Computed values

With r2SCAN+rVV10, we obtain for a surface O atom (bonded to 2 Hf; 0.7 Å below the adsorbate-free surface's top heavy atom) beside the adsorbed product of the step O-H* + (O)2Hf(NEtMe)2* → (O)3Hf(NEtMe)* + HNEtMe (earlier: Hf(NEtMe)4 binds at O-H and loses NEtMe as HNEtMe, then the grafted group loses NEtMe as HNEtMe to another O-H) on hydroxylated m-HfO2(001) at a bridging OH coverage of 7.6 nm⁻² (surface coverage 0.95 nm⁻²) (remark: the product may have lower forms) an interatomic distance between bonded O and Hf atoms of 1.97 Å.